Computed values

Sn5Ge6Si3 [No. 160], biaxial ε_∥ = -0.5%, (0001) plane / GFN1-xTB (tight binding) / volume 27 Å^3/atom
CuCrOS [No. 6] / BLYP (remark: doubtful: it includes the strain energy of another functional's geometry) / E_f -0.9 eV atom⁻¹
tetragonal hafnium oxide, at a pressure of 12 GPa / PBE / lowest zone-center optical phonon frequency (negative if imaginary) 113.4 cm^-1
Nb2CO2, sheet, -2% biaxial strain in its plane / PBE / E_vac − E_F 5.9 eV